Simulation summary

the NdTe(100)/Np(001) interface was studied in r²SCAN+rVV10, where its work of separation (WoS) equals 1.74 J/m^2, its shortest film–substrate distance equals 3.07 Å and its ΔΦ (NdTe relative to Np) equals -0.60 eV. Within r²SCAN+rVV10, the Zr(10-11)/rhombohedral GeTe(11-20) interface (remark: this method failed a lab check: work of separation) is found to have a work of separation (WoS) of 3.36 J/m^2. R-3m PtTe(0001) on P-3m1 PdTe2(0001) was studied in r²SCAN+rVV10, where its work of separation (WoS) equals 0.70 J/m^2, its shortest film–substrate distance equals 3.45 Å and its ΔΦ (PtTe relative to PdTe<sub>2</sub>) equals -0.01 eV. the LaRh(010)/TiSi(110) interface was studied in r²SCAN+rVV10, where its work of separation (WoS) equals 2.02 J/m^2, its shortest film–substrate distance equals 2.38 Å and its ΔΦ (LaRh relative to TiSi) equals -1.38 eV.